Simulation summary

crystal  space group  functional  net magnetic moment [μB per atom]
cubic double perovskite Sr2MnMoO6  Fm-3m  LAK  0.42